{"compound": "Ba₂Hf₂Ge₃O₁₂", "space_group": "I4₁/acd, no. 142", "method": "r2SCAN meta-GGA", "magnetic moment per atom [μB/atom]": 0.00}
{"compound": "LiZr2RhIrCuSn2", "space_group": "R3m", "method": "r2SCAN+rVV10", "magnetic moment per atom [μB/atom]": 0.00}